Computed values

Calculations on hcp Ti with r2SCAN meta-GGA yield a density of electronic states g(E) within roughly 0.4 eV on either side of the Fermi level of 1.163 states/eV per atom.

Calculations on a (001)-oriented Cu3Ag surface (Imma, #74) (22.1 Å film) with r2SCAN meta-GGA yield an E_surf of 1.11 J/m^2.